{"formula": "rhombohedral InO2V", "sg": "R-3m", "case": "+3% shear, axes [0001] and [1-100]", "xc": "PBEsol+DMFT", "highest long-lived on-site d-electron moment in the paramagnetic (PM) phase [μ_B]": 1.902, "max. d-shell μ_inst [μ_B]": 2.137}
{"formula": "monoclinic Sn2Te6Ti", "sg": "C2/m", "xc": "PBEsol+DMFT", "highest long-lived on-site d-electron moment in the paramagnetic (PM) phase [μ_B]": 0.153, "max. d-shell μ_inst [μ_B]": 1.551, "quasiparticle mass renormalization": 1.042}
{"formula": "tetragonal AsNbSi", "sg": "P4/nmm", "xc": "PBEsol+DMFT", "highest long-lived on-site d-electron moment in the paramagnetic (PM) phase [μ_B]": 0.000, "max. d-shell μ_inst [μ_B]": 1.702, "quasiparticle mass renormalization": 1.057}
{"formula": "ZrTa2Ti3", "sg": "P4/mmm", "xc": "PBEsol+DMFT", "highest long-lived on-site d-electron moment in the paramagnetic (PM) phase [μ_B]": 0.283, "max. d-shell μ_inst [μ_B]": 1.655, "quasiparticle mass renormalization": 1.137}
{"formula": "orthorhombic CMn4N", "sg": "Fdd2", "xc": "PBEsol+DMFT", "highest long-lived on-site d-electron moment in the paramagnetic (PM) phase [μ_B]": 2.434, "max. d-shell μ_inst [μ_B]": 2.984}
{"formula": "hexagonal close-packed Ti", "xc": "PBEsol+DMFT", "highest long-lived on-site d-electron moment in the paramagnetic (PM) phase [μ_B]": 0.139, "max. d-shell μ_inst [μ_B]": 1.680, "quasiparticle mass renormalization": 1.211}
{"formula": "cubic Ni2SbZn", "sg": "Fm-3m", "xc": "PBEsol+DMFT", "highest long-lived on-site d-electron moment in the paramagnetic (PM) phase [μ_B]": 0.025, "max. d-shell μ_inst [μ_B]": 0.891, "quasiparticle mass renormalization": 1.190}
{"formula": "C54 TiGe2", "sg": "Fddd", "case": "-1.5% uniaxial strain along [001]", "xc": "PBEsol+DMFT", "highest long-lived on-site d-electron moment in the paramagnetic (PM) phase [μ_B]": 0.080, "max. d-shell μ_inst [μ_B]": 1.636, "quasiparticle mass renormalization": 1.111}